Simulation summary

According to r2SCAN meta-GGA, an O atom (bonded to 1 In and 2 Ga; 3.18 Å from the defect) at an O vacancy (charge 0; the missing O was bonded to 4 In; nearest metals In at 1.7 Å, In at 2.1 Å, In at 2.1 Å, In at 2.3 Å and Ga at 3.3 Å) in amorphous In-Ga-Zn oxide (In:Ga:Zn = 3:2:1) (remark: not checked against measurements; a learned potential made the glass; with the core hole its sign may differ) has an initial-state O 1s binding-energy shift (relative to its element's mean in the defect-free film) of 0.44 eV and an initial-state O 1s binding-energy shift (relative to the same atom without the defect) of -0.06 eV.